Calculated properties

Formula, Functional, Remark, Bond dissociation energy at 0 K [eV]
gas-phase dissociation SiF3(OiPr) → SiF3 + OiPr, CCSD(T)//ωB97X-D3(BJ), not checked against measurements, 5.58
reaction PtF6(g) → PtF5(g) + F(g), B2GP-PLYP-D3(BJ)//ωB97X-D3(BJ), not checked against measurements, 2.23
the gas-phase dissociation GaFI2 → GaFI + I, ωB97M-V//ωB97X-D3(BJ), not checked against measurements, 2.72
the gas-phase dissociation Si(nPr)(OMe)2 → Si(OMe)2 + nPr, CCSD(T)//ωB97X-D3(BJ), not checked against measurements, 1.54